First-principles data

beta-Ga2O3 (space group C2/m), S on O's site next to a vacancy of O, charge 0, on the O site with 3 Ga at 1.84 to 1.94 Å by r2SCAN (remark: such values missed their lab check, which had only other elements) -> initial-state Ga 2p core-level binding energy shift relative to the pristine crystal for an atom 1.1 Å from the defect center 0.41 eV, initial-state Ga 2p core-level binding energy shift relative to the pristine crystal for an atom 2.2 Å from the defect center 0.22 eV, initial-state Ga 2p core-level binding energy shift relative to the pristine crystal for an atom 2.5 Å from the defect center 0.08 eV, initial-state Ga 2p core-level binding energy shift relative to the pristine crystal for an atom 3.3 Å from the defect center 0.53 eV, initial-state Ga 2p core-level binding energy shift relative to the pristine crystal for an atom 3.4 Å from the defect center 0.12 eV
zinc-blende GaAs (space group F-43m), B on As's site, charge 0 by r2SCAN (remark: such values missed their lab check, which had only other elements; one k-point can split like atoms by about 0.3 eV) -> initial-state Ga 2p core-level shift (CLS) in binding energy vs. pristine bulk, mean over 3 atoms 2.1 Å from the defect centre -0.53 eV, initial-state Ga 2p core-level binding energy shift relative to the pristine crystal for an atom 3.3 Å from the defect center 0.74 eV, initial-state Ga 2p core-level shift (CLS) in binding energy vs. pristine bulk, mean over 2 atoms 4.3 Å from the defect centre -0.11 eV
InGaZnO4 (space group P2/m), Hg dopant on a Ga site (HgGa), -1 charge state, Ga and Zn arranged in ordered rows by r2SCAN (remark: such values missed their lab check, which had only other elements) -> initial-state Ga 2p core-level binding energy shift relative to the pristine crystal for an atom 3.2 Å from the defect center -0.61 eV, initial-state Zn 2p core-level shift (CLS) in binding energy vs. pristine bulk, mean over 2 atoms 3.2 Å from the defect centre -0.56 eV, initial-state Zn 2p core-level binding energy shift relative to the pristine crystal for an atom 3.3 Å from the defect center -0.38 eV, initial-state Zn 2p core-level shift (CLS) in binding energy vs. pristine bulk, mean over 3 atoms 3.4 Å from the defect centre -0.41 eV, initial-state Ga 2p core-level shift (CLS) in binding energy vs. pristine bulk, mean over 2 atoms 3.4 Å from the defect centre -0.46 eV, initial-state In 3d core-level binding energy shift relative to the pristine crystal for an atom 3.7 Å from the defect center -0.29 eV
GaN, S–N defect pair (S(N)–N(i)), q = 0 by r2SCAN (remark: such values missed their lab check, which had only other elements) -> initial-state Ga 2p core-level binding energy shift relative to the pristine crystal for an atom 2.1 Å from the defect center 0.35 eV, initial-state Ga 2p core-level binding energy shift relative to the pristine crystal for an atom 2.2 Å from the defect center 0.37 eV, initial-state Ga 2p core-level shift (CLS) in binding energy vs. pristine bulk, mean over 2 atoms 2.7 Å from the defect centre -0.10 eV, initial-state Ga 2p core-level shift (CLS) in binding energy vs. pristine bulk, mean over 2 atoms 3.2 Å from the defect centre 0.06 eV